Task: estimate the r2SCAN+D3(BJ) result for Br substituting for Cl (site 2 of 3) in La2H2Cl3I (P3m1) (1 in 12).
Answer: calculated largest energy gap near the Fermi level 3.599 eV and calculated E_gap (HOMO-LUMO) 3.599 eV

Q: What does DFT-HSE06 give for a film with its surfaces parallel to the (001) planes of NbNi3 (about 14 Å thick, with antimony in place of the outermost niobium)?
A: The electronic density of states near the Fermi level (within about 0.2 eV) is 0.383 states/eV per atom.